| Formula | Symmetry | Functional | Ordinary index n<sub>o</sub> at 589 nm (E ⊥ c) | Refractive index along the c axis at 589 nm |
|---|---|---|---|---|
| rhombohedral K1 Ni2 S3 | R-3m | r2SCAN shifted to the HSE06 gap | 3.20 | 2.49 |